First-principles data

At the GGA-PBEsol level, MgPdAs (F-43m) shows an energy of formation of -0.56 eV/atom.
At the rev-vdW-DF2 level, As2Te2Se (P21) shows an energy of formation of 0.01 eV/atom.
According to GGA-PBEsol, Sc3O4 (Cmmm) has an energy of formation of -3.37 eV/atom.
At the r²SCAN level, Y4Al2O (I4/mmm) shows an energy of formation of -1.13 eV/atom.